Calculated properties

- tungsten at the (11-22)[1-100] symmetric tilt grain boundary in hcp ruthenium, Ru-site substitution at the loosest site, GB area per solute 0.95 nm²: r2SCAN meta-GGA (remark: this method missed its lab check) segregation energy from substitutional solution in bulk ruthenium (negative when the solute is bound) -0.16 eV